First-principles data

- 2H-ScCuO₂ in P6₃/mmc, #194, +2% [0001] uniaxial strain: PBEsol (remark: without LO-TO splitting) top optical phonon 709 cm⁻¹
- SrMgAu2Zn2 in P-3m1: PET-OMat-S (machine-learned potential) energy of formation -0.55 eV per atom
- Ru₃PtAl₄ in Pmmm, #47: MACE-MPA-0 (machine-learned potential) bulk modulus 213 GPa
- La₆IrO₁₂ in R3̄, #148: PBEsol volume 15.6 Å³ per atom
- MgZn₂S₂Se in P3m1, #156, (0001) in-plane biaxial strain of +0.5%: PBEsol energy relative to the unstrained cell 0.340 meV/atom, mean in-plane stress, positive in tension 0.621 GPa
- Sr4AsP in Cmcm: PBEsol (remark: without LO-TO splitting) top optical phonon 218 cm⁻¹
- LiSn₂Br₅ in P1̄, #2, with the lattice vectors of LiSn₂Cl₅: PBEsol (remark: without LO-TO splitting) top optical phonon 355 cm⁻¹
- IrRhZnAl in F4̄3m, #216, (110) in-plane biaxial strain of -0.8%: PBEsol density of states within about 0.2 eV of the Fermi level 0.250 states/eV per atom, mean Fermi velocity 9.094 10⁵ m/s, energy relative to the unstrained cell 2.307 meV/atom, mean in-plane stress, positive in tension -3.569 GPa
- Ir₃Au in R3̄m, #166, (0001) in-plane biaxial strain of +1%: SevenNet-0 (machine-learned potential) lowest optical phonon at the zone centre (negative if imaginary) 39.19 cm⁻¹
- Cd₃ZnTe₄ in R3m, #160: Stillinger-Weber (force field) shear modulus (Hill average) 20.01 GPa, Young's modulus (Hill average) 52.39 GPa, elastic constant C11 77.79 GPa, elastic constant C12 33.37 GPa, elastic constant C13 29.01 GPa, elastic constant C33 73.60 GPa
- KGaO2 in Pna21: MACE-MPA-0+D3(BJ) (machine-learned potential) (remark: without LO-TO splitting) top optical phonon 730 cm⁻¹
- CdSiPBi in I2₁2₁2₁, #24, +1.2% [010] uniaxial strain: r2SCAN energy relative to the unstrained cell 0.632 meV/atom, uniaxial stress, positive in tension 0.618 GPa